1. Sn6Te7S2 [P1]: r²SCAN+rVV10 volume 30 Å³/atom
2. tetragonal Ni2CuIn [I-4m2]: DFT (LDA) (remark: doubtful: it includes the strain energy of another functional's geometry) formation energy from the elements 0.0 eV per atom
3. BaGaSbF [P4/nmm], neutral N interstitial, 32-atom cell, from the pure elements: rev-vdW-DF2 (remark: doubtful: it includes the strain energy of another functional's geometry) formation enthalpy 0.9 eV
4. hexagonal BaSi4O9 [P-6c2], W-for-Si substitution (4-fold site), site fraction 1/8: DD-RSH-CAM (remark: doubtful) calculated largest gap near EF 5.167 eV
5. hexagonal Zr2PdAl3 (10-10) surface [P63/mmc], film thickness 13.9 Å: DFT-HSE06 electron work function 3.7 eV
6. A15 Cr3Ge: DFT-HSE06 density of states within about 0.4 eV of the Fermi energy 0.522 states/eV per atom
7. tetragonal VMoRu (100) surface [P4/nmm], film thickness 4.5 Å: DFT-PBEsol electron work function 4.2 eV
8. tetragonal IrNi (100) surface [I41/amd], film thickness 5.4 Å: DFT-PBEsol surface formation energy 3.0 J/m2